compound & symmetry & system & experiment & method & remark & result \\
\hline
orthorhombic CoNiB & Fdd2 & - & - & DFT-PBEsol & - & N(E) within ~0.4 eV of E$_{F}$ 0.888 states/eV per atom; polycrystalline shear modulus in the Voigt-Reuss-Hill approximation 86.16 GPa; VRH Young's modulus 232.2 GPa; Voigt-Reuss-Hill Poisson ratio ν$_{VRH}$ 0.348; longitudinal sound speed in the polycrystalline material 6.871 km s⁻¹; transverse wave speed c$_{T}$ in a polycrystalline solid 3.320 km s⁻¹ \\
hexagonal VS & P$\bar{6}$m2 & - & - & rVV10 & - & N(E) within ~0.4 eV of E$_{F}$ 0.731 states/eV per atom \\
orthorhombic Pt$_{3}$AgCu$_{2}$Al$_{2}$ & Pmmm & point defect Pd$_{\mathrm{Cu}}$, substituted fraction x = 1/8 & - & SOGGA & - & N(E) within ~0.4 eV of E$_{F}$ 0.232 states/eV per atom \\
NbRuCu & I4mm & - & - & r2SCAN+SOC & - & N(E) within ~0.4 eV of E$_{F}$ 0.620 states/eV per atom \\
D022 TaAl$_{3}$ & - & point defect Au$_{\mathrm{Al}}$ (site 1 of 2), substituted fraction x = 1/27 & - & rev-vdW-DF2 & - & N(E) within ~0.4 eV of E$_{F}$ 0.249 states/eV per atom \\
tetragonal V$_{3}$Cu$_{2}$ & I4/mmm & point defect Zn$_{\mathrm{Cu}}$, substituted fraction x = 1/10 & - & BEEF-vdW & - & N(E) within ~0.4 eV of E$_{F}$ 0.821 states/eV per atom \\
monoclinic Ag$_{9}$Cu$_{3}$Sn$_{4}$ & Pm & point defect Ge$_{\mathrm{Sn}}$ (site 4 of 4), substituted fraction x = 1/8 & - & r2SCAN+SOC & - & N(E) within ~0.4 eV of E$_{F}$ 0.279 states/eV per atom \\
trigonal CoPdSb$_{2}$ & P$\bar{3}$m1 & neutral point defect O$_{\mathrm{i}}$, calculated in a cell of 36 atoms & - & DFT-PBEsol & - & N(E) within ~0.4 eV of E$_{F}$ 0.580 states/eV per atom \\
tetragonal Sc$_{2}$Pt$_{9}$Zn & P4/mmm & neutral point defect V$_{\mathrm{Pt}}$ (site 4 of 4), calculated in a cell of 24 atoms & - & v2-sregTM & - & N(E) within ~0.4 eV of E$_{F}$ 0.658 states/eV per atom \\
orthorhombic Ta$_{2}$NbMoSe$_{8}$ & Imm2 & - & - & hybrid DFT (HSE06) & - & N(E) within ~0.4 eV of E$_{F}$ 0.455 states/eV per atom \\
tetragonal YAsTe & P4/nmm & - & - & hybrid DFT (HSE06) & - & N(E) within ~0.4 eV of E$_{F}$ 0.263 states/eV per atom \\
orthorhombic YNi$_{2}$Zn & Pmma & point defect Pd$_{\mathrm{Ni}}$ (11-fold site), 6.25% Pd doping & - & HISS & - & N(E) within ~0.4 eV of E$_{F}$ 0.463 states/eV per atom \\
Ba3Pt7Ga2 & C2/m & - & - & DFT-PBEsol & - & N(E) within ~0.4 eV of E$_{F}$ 0.398 states/eV per atom \\
Sc4CoZnGa2 & R-3m & neutral Zn-on-Co antisite, 32-atom cell & - & DFT (r2SCAN) & - & N(E) within ~0.4 eV of E$_{F}$ 0.472 states/eV per atom; near-E$_{F}$ spin polarization 3.82 %; M$_{tot}$ per cell 1.328 Bohr magnetons; largest single-site spin moment (m$_{max}$) 1.669 Bohr magnetons \\
triclinic Sr$_{5}$PtAg$_{2}$ & P$\bar{1}$ & - & - & DFT (r2SCAN) & - & N(E) within ~0.4 eV of E$_{F}$ 0.566 states/eV per atom \\
trigonal Ni$_{6}$BSi$_{2}$ & P31m & point defect Ge$_{\mathrm{Si}}$, substituted fraction x = 1/6 & - & optB88-vdW & - & N(E) within ~0.4 eV of E$_{F}$ 0.478 states/eV per atom \\
BaCaIr2N2 & P-4m2 & neutral Ir vacancy, 24-atom cell & - & v2-sregTM & - & N(E) within ~0.4 eV of E$_{F}$ 0.265 states/eV per atom \\
hexagonal Ni$_{2}$SnSb & P$\bar{6}$m2 & neutral point defect V$_{\mathrm{Sn}}$, calculated in a cell of 32 atoms & - & r2SCAN+rVV10 & - & N(E) within ~0.4 eV of E$_{F}$ 0.498 states/eV per atom \\
Ta2GaC MAX phase & P63/mmc & Cr substituting for Ta, 1 in 16 & - & hybrid DFT (HSE06) & - & N(E) within ~0.4 eV of E$_{F}$ 0.289 states/eV per atom \\
rhombohedral Mg$_{4}$Pt$_{2}$PdAu & R$\bar{3}$m & neutral point defect Au$_{\mathrm{Pt}}$, calculated in a cell of 32 atoms & - & DFT-PBEsol & - & N(E) within ~0.4 eV of E$_{F}$ 0.327 states/eV per atom \\
Cu3Au-type VIr$_{3}$ & - & point defect Cu$_{\mathrm{V}}$, substituted fraction x = 1/8 & - & HSEsol & - & N(E) within ~0.4 eV of E$_{F}$ 0.439 states/eV per atom \\
tetragonal Mg$_{2}$Au$_{2}$Ag & P4/mbm & neutral point defect Au$_{\mathrm{Mg}}$, calculated in a cell of 30 atoms & - & hybrid DFT (HSE06) & - & N(E) within ~0.4 eV of E$_{F}$ 0.256 states/eV per atom \\
tetragonal SrRu$_{2}$GeAs & I4mm & neutral point defect V$_{\mathrm{Sr}}$, calculated in a cell of 25 atoms & - & DFT-PBEsol & - & N(E) within ~0.4 eV of E$_{F}$ 0.547 states/eV per atom \\
TiCuAl4 & I4/mmm & Ag substituting for Cu, 1 in 4 & - & DFT (r2SCAN) & - & N(E) within ~0.4 eV of E$_{F}$ 0.739 states/eV per atom \\
PtNi3Ge2 & P4mm & Ga substituting for Ge (next to 5 Ni and 4 Pt), 25% Ga & - & LDA (VWN) & - & N(E) within ~0.4 eV of E$_{F}$ 0.354 states/eV per atom \\
hexagonal MnO & P$\bar{6}$2m & - & MnO (Fm-3m): ordered moment 5 μB (for Mn, neutron diffraction) & r2SCAN+rVV10 & - & N(E) within ~0.4 eV of E$_{F}$ 0.374 states/eV per atom; largest single-site spin moment (m$_{max}$) 4.293 Bohr magnetons \\
hexagonal LaCu$_{4}$Ga$_{6}$ & P$\bar{6}$m2 & point defect Pb$_{\mathrm{Ga}}$ (12-fold site), substituted fraction x = 1/18 & - & r2SCAN-L & - & N(E) within ~0.4 eV of E$_{F}$ 0.333 states/eV per atom \\
Sc5Te4 & I4/m & - & - & DFT (r2SCAN) & - & N(E) within ~0.4 eV of E$_{F}$ 1.029 states/eV per atom \\
hexagonal Hf$_{2}$S & P6$_{3}$/mmc & point defect Pd$_{\mathrm{Hf}}$, 6.25% Pd doping & - & DFT (LDA) & - & N(E) within ~0.4 eV of E$_{F}$ 0.510 states/eV per atom \\
NiAs-type AlAs & P6$_{3}$/mmc & - & - & AM05 & - & N(E) within ~0.4 eV of E$_{F}$ 0.228 states/eV per atom \\
Mg7In & Fm-3m & neutral In vacancy, 64-atom cell & - & DFT-PBEsol & doubtful & N(E) within ~0.4 eV of E$_{F}$ 0.421 states/eV per atom \\
trigonal NaSr$_{2}$Ta$_{3}$O$_{9}$ & P$\bar{3}$m1 & neutral point defect V$_{\mathrm{O}}$ (5-fold site), calculated in a cell of 30 atoms & - & EV93 & - & N(E) within ~0.4 eV of E$_{F}$ 0.274 states/eV per atom \\